DFT results

Crystal; Space group; Method; Average volume per atom [Å³ per atom]
Bi2ZrCu2; P-3m1; DFT-PBEsol; 22.8